Computed values

When beta-molybdenum disilicide (space group P6222) is calculated with r2SCAN shifted to the HSE06 gap, the computed blueshift of the absorption onset from the bandgap is 0.72 eV, the direct absorption edge (α = 10 μm⁻¹) is 1.65 eV, the direct absorption coefficient at 589 nm is 32 per μm and the photovoltaic efficiency limit of a 0.5 μm film from direct optical transitions is 9.1 %.